First-principles data

Crystal; Space group; Case; Method; Mean lattice thermal conductivity at 300 K by the Boltzmann equation in a learned potential [W/(m K)]; Lattice thermal conductivity in its best direction at 300 K by the Boltzmann equation in a learned potential [W/(m K)]; Lattice thermal conductivity in its worst direction at 300 K by the Boltzmann equation in a learned potential [W/(m K)]; Ratio of the best direction's lattice thermal conductivity to the worst's at 300 K by the Boltzmann equation in a learned potential; Mean lattice thermal conductivity with one isotope of each element at 300 K by the Boltzmann equation in a learned potential [W/(m K)]; Mean width of the phonons, as a share of their frequency, at 300 K by the Boltzmann equation in a learned potential [%]
ZnGaON; P3m1; temperature: 300, grain: 20; Boltzmann equation in PET-MAD, on a structure that the potential relaxed and DFT didn't; 74.74; 77.99; 68.23; 1.14; 81.50; 0.70
IrVB2O6; R-3; temperature: 300, grain: 50; Boltzmann equation in PET-OMat, on a structure that the potential relaxed and DFT didn't; 39.08; 44.25; 28.75; 1.54; 39.52; 0.52
aluminum tungsten oxide Al6WO12; R-3; temperature: 300; Boltzmann equation in PET-MAD, on a structure that the potential relaxed and DFT didn't; 5.74; 6.64; 5.29; 1.25; 5.75; 2.44
VAsO5; P4/n; temperature: 300; Boltzmann equation in PET-MAD, on a structure that the potential relaxed and DFT didn't; 8.30; 10.98; 2.96; 3.71; 8.32; 1.76